{"formula": "beta-Si3N4", "sg": "P63/m", "case": "Tc on Si's site, in its lowest form at each charge", "xc": "DD-r2SCAN", "remark": "the supercell may bias an open shell's anisotropy; not checked against measurements", "lowest principal value of the elastic dipole tensor for q = +1, E_F = E_VBM (positive = expansive) [eV]": 5.9, "median eigenvalue of P_ij for q = +1 and E_F = E_v (positive = lattice expansion) [eV]": 13.7, "maximum eigenvalue of the elastic dipole tensor P_ij for q = +1 and E_F = E_VBM (positive = expansive) [eV]": 14.2}
{"formula": "4H-SiC", "case": "Co incorporated on the Si sublattice (CoSi), in its lowest form at each charge", "xc": "r2SCAN", "remark": "not checked against measurements", "lowest principal value of the elastic dipole tensor for q = -2, E_F = E_VBM (positive = expansive) [eV]": 3.5, "median eigenvalue of P_ij for q = -2 and E_F = E_v (positive = lattice expansion) [eV]": 3.5, "maximum eigenvalue of the elastic dipole tensor P_ij for q = -2 and E_F = E_VBM (positive = expansive) [eV]": 12.2}
{"formula": "alpha-Al2O3", "case": "Ca incorporated on the Al sublattice (CaAl), in its lowest form at each charge", "xc": "DD-r2SCAN", "remark": "the supercell may bias an open shell's anisotropy; not checked against measurements", "lowest principal value of the elastic dipole tensor for q = +1, E_F = E_VBM (positive = expansive) [eV]": 17.2, "median eigenvalue of P_ij for q = +1 and E_F = E_v (positive = lattice expansion) [eV]": 23.2, "maximum eigenvalue of the elastic dipole tensor P_ij for q = +1 and E_F = E_VBM (positive = expansive) [eV]": 28.0}
{"formula": "Si", "case": "substitutional Ni (NiSi), in its lowest form at each charge", "xc": "DD-r2SCAN", "remark": "the spin is unsure", "lowest principal value of the elastic dipole tensor for q = -2, E_F = E_VBM (positive = expansive) [eV]": -6.8, "median eigenvalue of P_ij for q = -2 and E_F = E_v (positive = lattice expansion) [eV]": -6.1, "maximum eigenvalue of the elastic dipole tensor P_ij for q = -2 and E_F = E_VBM (positive = expansive) [eV]": 1.2}